DFT results

Within hybrid DFT (HSE06), missing O atom with F added, near the boundary of amorphous HfO2 on amorphous SiO2 (depth in a-HfO2 = 0.3 Å, relative to interface 1) (remark: one site in one model; a metastable level; this method missed its lab check) is found to have an E(0/-1) − E_V, with E_V of amorphous HfO2 of 2.44 eV.